| compound | space group | functional | result |
|---|---|---|---|
| ferruccite (sodium borofluoride) | - | r2SCAN meta-GGA | elastic stiffness constant C11 63.9 GPa; elastic stiffness constant C12 16.1 GPa; elastic stiffness constant C13 4.1 GPa; elastic stiffness constant C22 53.8 GPa; elastic stiffness constant C23 14.5 GPa; elastic stiffness constant C33 75.4 GPa |
| CsRbIn2Cl4 | P2/m | r²SCAN+rVV10 | enthalpy of formation -1.6 eV/atom |
| Ti3Rh4Zn | R-3m | r2SCAN meta-GGA | optical reflectivity R at 450 nm 53 %; optical reflectivity R at 550 nm 48 %; optical reflectivity R at 633 nm 47 %; optical reflectivity R at 650 nm 47 % |
| Sr2Ag3In4Al | P-4m2 | r2SCAN meta-GGA | worst-axis resistivity scaling figure of merit ρ_0 × λ 24.1 ×10⁻¹⁶ Ω m² |